DFT results

## MnO<sub>3</sub>Si [R-3]
r2SCAN+U+rVV10 results
net magnetic moment μ: 0.00 Bohr magnetons per atom